Computed values

CH3CH2CH2C on Ru(10-11) was studied in rev-vdW-DF2, where its shortest bond from adsorbate C to surface Ru equals 2.13 Å and its longest C-C bond length within the adsorbate equals 1.53 Å.